DFT results

We ran r2SCAN on S on C's site next to a vacancy of C in C in Fd-3m (in its lowest form at each charge) and found that its relaxation volume (charge -2, Fermi level at the valence band top) is 4.7 Å³, its relaxation volume (charge -2, Fermi level at the conduction band bottom) is 3.1 Å³, its slope of the formation energy with tensile biaxial strain in the (001) plane (charge -2, Fermi level at the valence band top) is -236 meV/%, its slope of the formation energy with tensile strain under uniaxial stress along [110] (charge -2, Fermi level at the valence band top, minimum over orientations) is -205 meV/% and its slope of the formation energy with tensile strain under uniaxial stress along [110] (charge -2, Fermi level at the valence band top, maximum over orientations) is -28 meV/%.
We ran ωB97M-V/C-PCM//B3LYP-D4 with no outer waters on the displacement of 3 H2O from aqueous [Sn(SO4)(H2O)3] by SO4²⁻ to form [Sn(SO4)2]²⁻ (ligand, in any protonation state: sulfate) (remark: the same calculation in ωB97M-V/SMD missed its lab check) and found that its log10 of the binding constant at 25 °C is 14.1.
When an intermediate of the gas-phase reaction Ru(cyclo[CHCHCHCHN])(EtCp) + Si(OH)3(Si(OH)3) → Ru(cyclo[CHCHCHCHN])(Si(OH)3) + Si(OH)3(cyclo[C(CH2CH3)CHCHCHCH]) (singlet, whose only reacting bonds are the old Ru-C and the new Ru-Si; second reactant: a molecular model of an oxygen vacancy, which is an Si-Si bond; surface modeled: silica) is calculated with ωB97X-D3(BJ), the Ru-C distance (bond that the reaction breaks) is 2.19 Å, the Ru-C Mayer bond order (bond that the reaction breaks) is 2.33, the Si-Si distance (bond that the reaction breaks) is 2.96 Å, the Si-Si Mayer bond order (bond that the reaction breaks) is 0.10, the Ru-Si distance (bond that the reaction forms) is 2.34 Å and the Ru-Si Mayer bond order (bond that the reaction forms) is 0.86.
When a Ga atom (bonded to 5 O; to 4 O without the defect; 3.62 Å from the defect) at an O vacancy holding one H (charge +1; as H on metal; the missing O was bonded to 3 Ga; nearest metals Ga at 1.7 Å, Ga at 1.8 Å, Ga at 2.6 Å, Ga at 3.3 Å and Ga at 3.4 Å) in Ga-Zn-O in the amorphous phase (Ga:Zn at. ratio 5:1) is calculated with LAK on r2SCAN geometries (remark: such values missed their lab check; a learned potential made the glass; includes a lasting rearrangement of the glass), the quadrupole coupling C_Q of ⁷¹Ga is -20.9 MHz.
We ran r2SCAN+rVV10//rev-vdW-DF2 on adsorbed Ru(acac)2(CO)2 → adsorbed Ru(CH3C(O)CHC(CH2)O)(acac)(CO)2 + adsorbed H on Ru(10-15) pre-covered by NH at 5.9 nm⁻² (1.69 nm² cell, acac: acetylacetonate) (remark: the same calculation in rev-vdW-DF2 missed its lab check on clean surfaces' barriers; the search may have missed a lower arrangement of the layer) and found that its activation barrier from the adsorbed reactant is 0.77 eV and its energy of the transition state relative to the gas-phase reactant is -2.04 eV.
We ran B3LYP-D4/C-PCM on the solution-phase (water) oxidation of the Si-C bond of Si(OH)2F-CH3, a low-k organosilicate cluster model, by HO2⁻ (stepwise oxidation mechanism, 3 additional explicit waters, etchant concentration 1 mol/L) (remark: this method missed its lab check) and found that its Gibbs energy rise at 25 °C (between the two points that set ωB97M-V's barrier) is 116.9 kJ/mol.
We ran r2SCAN on a Zn atom (bonded to 4 O; 3.84 Å from the defect) at an O vacancy with one H 2.1 Å away (charge -1; as H on metal; the missing O was bonded to 1 Ga and 2 Zn; the metals nearest to the vacant site are Ga at 1.4 Å, Zn at 1.7 Å, Zn at 1.7 Å, Zn at 2.9 Å and Ga at 3.2 Å) in Ga-Zn-O in the amorphous phase (Ga:Zn at. ratio 1:5) (remark: such values missed their lab check; a learned potential made the glass; metals trap two of the electrons, and in HSE06 such forms are almost never as stable as charge +1; the sign means little, as η is near 1) and found that its quadrupole coupling C_Q of ⁶⁷Zn is 26.6 MHz and its field-gradient asymmetry η is 0.93.
When the silicon–vacancy complex (Si_Ge–V_Ge) in tetragonal GeO2 (charge -2, spin 1, about C1 symmetry, nucleus: O with 2 Ge at 1.77 to 1.78 Å, 2.91 Å from the atom with the most spin) is calculated with HSE06, the principal ¹⁷O hyperfine value (smallest in size) is -1.69 MHz, the principal ¹⁷O hyperfine value (middle in size) is -2.20 MHz, the principal ¹⁷O hyperfine value (largest in size) is -6.90 MHz and the core-polarization part of the isotropic ¹⁷O hyperfine coupling is 1.29 MHz.
When the reaction IrCl3* → IrCl2* + Cl* on Si-terminated IrSi(011) (axes b < a < c) precovered with 3.8 N(CH3)2 per nm² (1.57 nm² cell) is calculated with harmonic transition-state theory on rev-vdW-DF2 (remark: this method missed its lab check on clean surfaces' barriers; the saddle has no imaginary mode on a rigid slab; the layer rearranges into a higher form than its reference, and a lower one may exist; an earlier saddle may be higher; may be too fast, as any rise to the separated fragments isn't counted), the log10 of the reaction probability per collision from the gas (300 °C, if the layer doesn't block it) is 0.0.
When an O atom (bonded to 3 In and 1 Ga; 3.57 Å from the defect) at an O vacancy (charge 0; the missing O was bonded to 3 In and 1 Ga; nearest metals Ga at 1.6 Å, In at 2.0 Å, In at 2.6 Å, In at 2.6 Å and In at 3.6 Å) in amorphous In-Ga-Zn oxide (In:Ga:Zn = 3:2:1) is calculated with HSE06 on r2SCAN geometries (remark: such values missed their lab check; a learned potential made the glass), the quadrupole coupling C_Q of ¹⁷O is -2.46 MHz.
We ran r2SCAN on a Zn atom (with a share of the trapped electrons; neighbours O at 2.02, 2.07 and 2.17 Å; nearest metal Zn at 2.40 Å; 3.74 Å from the defect) at interstitial H (charge -1; as a hydroxyl; nearest metals Ga at 2.4 Å, Ga at 2.5 Å, Zn at 2.8 Å, Ga at 2.8 Å and Zn at 3.3 Å) in Ga-Zn-O in the amorphous phase (Ga:Zn at. ratio 1:2) (remark: not checked against measurements; a learned potential made the glass; it may ionize in a larger cell; metals trap two of the electrons, and in HSE06 such forms are almost never as stable as charge +1; includes a lasting rearrangement of the glass; without the cell's charged background, about 0.2 eV higher per unit of positive charge; with the core hole its sign may differ) and found that its initial-state Zn 1s binding-energy shift (relative to its element's mean in the defect-free film) is 0.10 eV and its initial-state Zn 1s binding-energy shift (relative to the same atom without the defect) is 0.37 eV.
When aqueous-phase scission of the silicon–germanium bond in Si(GeH3)(OH)2-GeH3 (a molecular model for SiGe) by HF (4 additional explicit water molecules, 1 M etchant, associative mechanism) is calculated with ωB97M-V/SMD//B3LYP-D4 (remark: this method missed its lab check; the change with temperature is unreliable; ωB97M-V's barriers for Ge and SiGe are far above those from measured etch rates), the Gibbs energy barrier at 80 °C (largest rise from the reactants or any minimum reached first) is 65.0 kJ/mol and the log10 of the Eyring rate per bond in s⁻¹ (80 °C, 1 mol/L of etchant) is 3.2.
When the recoil ejection of AlF from the surface of fluorinated Al2O3(0001) (α phase) with 5.1 terminal and 5.1 bridging F atoms/nm² (single trajectory, E_recoil = 33.07 eV, AlF with its bridging ligands kicked collectively along the outward normal, 5 Al–O + 2 F–Al bonds to the surface, Al depth 3.24 Å below the top atom, cell area 1.37 nm², 0 K, leaving fragment = kicked atoms + ligands still attached − any lost) is calculated with r2SCAN molecular dynamics, the kinetic energy of the departing fragment along the normal (at 4.61 fs) is 30.45 eV, the kinetic energy of the departing fragment along the normal (at 9.43 fs) is 26.65 eV, the kinetic energy of the departing fragment along the normal (at 13.72 fs) is 23.51 eV, the kinetic energy of the departing fragment along the normal (at 19.09 fs) is 20.14 eV, the kinetic energy of the departing fragment along the normal (at 24.79 fs) is 17.70 eV and the kinetic energy of the departing fragment along the normal (at 31.21 fs) is 15.16 eV.
We ran HISS on interstitial H near the interface of Al2SiO5 on GaN(0001) (1.8 Å into the amorphous Al2SiO5 from interface 1, the Ga face, (0001), of GaN against Al2SiO5, bonded to 1 O at charge +1, bonded to 1 Si at charge -1, Fermi level at the VBM of GaN, against H2 molecules) (remark: one site in one model; its depth differs with its charge; not checked against measurements) and found that its formation energy (charge +1) is -3.05 eV.
We ran PBEsol ΔSCF on HSE06 geometries on an In atom (bonded to 6 O at 2.01 to 2.42 Å; 2.7 Å from the defect's centre; 2.6 Å into the amorphous InGa3Zn2O8 from the interface) at an O vacancy with added N (charge +5; 0.3 Å into the amorphous InGa3Zn2O8 from the interface) in a stack of a-HfO2-coated a-InGa3Zn2O8 (remark: atoms' shifts narrowly missed their lab check; one small model of the interface; includes a wider rearrangement of the stack; atoms move off their sites) and found that its core-level In 3d binding-energy shift (relative to the same atom without the defect) is 0.84 eV, its initial-state part of the In 3d shift (relative to the same atom without the defect) is 0.78 eV and its final-state (screening) part of the In 3d shift (relative to the same atom without the defect) is 0.06 eV.
We ran PBEsol ΔSCF on r2SCAN geometries on C on P's site next to interstitial H in zinc-blende InP in F-43m (charge 0, atom: C with 1 H at 1.11 Å and 3 In at 2.22 Å, part of the defect) (remark: such values missed their lab check; one k-point can split like atoms by about 0.3 eV) and found that its core-level C 1s binding-energy shift (relative to C on P's site at charge -1) is 0.31 eV.